Calculated properties

GaCuGe in #216, (1 1 0) slab, 6.1 Å film by r2SCAN+SOC → workfunction 4.70 eV
HfCoPt2 in I4/mmm, (100) surface, 5.8 Å film by hybrid DFT (HSE06) → workfunction 4.56 eV
Al8Nb3 in #12, (1 0 0) slab, 9.2 Å film by DFT-PBEsol → workfunction 4.05 eV
GaCu3Au3 in #176, (0001) slab, 4.5 Å film by DFT (r2SCAN) → workfunction 4.95 eV
Zn2Cu4Y3 in #12, (1 1 0) slab, 11.6 Å film by DFT (r2SCAN) → workfunction 3.54 eV
MnP-type NiSi in #62, (0 0 1) slab, 8.3 Å film by vdW-DF2 → workfunction 4.96 eV [measured: NiSi (Pnma): work function 4.82 eV]
Ga2Ru in #70, (0 0 1) slab, 10.8 Å film by r2SCAN+D3(BJ)-ATM → workfunction 4.38 eV
WTiN2 in #156, (11-20) slab, 7.6 Å film by HSEsol → workfunction 3.84 eV
Co3FeSc4 in #139, (1 0 0) slab, 10.8 Å film by HISS → workfunction 4.15 eV
Sc3Zr2Co2, (001) film, about 15 Å thick (on the ordered crystal's own axes), with Lu for the outermost Sc by rev-vdW-DF2 → workfunction 2.63 eV
Bi2Sn2Cu3Au in #156, (11-20) slab, 10.7 Å film by DFT (r2SCAN) → workfunction 4.38 eV
Pt3Si in #62, (1 0 0) slab, 8.3 Å film by DFT-PBEsol → workfunction 4.99 eV
Au2Y in #139, (0 0 1) slab, 13.4 Å film by DFT (LDA) → workfunction 5.01 eV
PtTiSe4, substitutional In impurity at the Ti site (In_{Ti}) in a sheet, 1 in 6 by DFT-PBEsol → workfunction 5.34 eV
Pt5B2 in C2/c, (110) surface, 9.0 Å film by DFT-PBEsol → workfunction 5.23 eV
Al8Mo2Nb, (100) slab, about 14 Å thick (on the ordered crystal's own axes), with Cu for the outermost Al by rev-vdW-DF2 → workfunction 4.73 eV